Simulation summary

## (11-20) BaPd2Ge surface in R-3m, film thickness 13.1 Å
MS1 results
work function: 3.02 eV

## In8Te3Se2S3 in Cm, neutral In antisite on the Te site (site 1 of 3), 48 atoms per supercell
r2SCAN+SOC results
density of states within about 0.4 eV of the Fermi level: 0.314 states/eV per atom

## Ta2MoAlN2 in P21/m
r2SCAN+SOC results
density of states within about 0.4 eV of the Fermi level: 0.361 states/eV per atom

## RbCdBiCl6 in P312
DFT (r2SCAN) results
volume: 33.5 Å³/atom

## LaRhAsO in P4/nmm, Pb atom occupying an As lattice site, 1/8 substitution
mBEEF results
remark: doubtful: it includes the strain energy of another functional's geometry
substitution energy: 1.18 eV

## CuIn2Se3Cl in P1, neutral vacancy on the Cl sublattice, 35-atom simulation cell, with respect to the elemental phases
hybrid DFT (HSE06) results
remark: doubtful: it includes the strain energy of another functional's geometry
defect formation energy: 3.12 eV

## Sc2H2ClBr3 in P3m1, S atom occupying a Br lattice site (site 3 of 3), 1/12 substitution
optB88-vdW results
remark: doubtful: the moment doesn't fit the electron count, so bands are partly filled on this k-mesh
net spin moment of the cell: 0.556 μB
largest spin moment on one atom: 0.195 μB

## As2Se3 in P-3m1, atomically thin sheet, 1 layer thick
r2SCAN+D3(BJ) results
ionization energy: 5.44 eV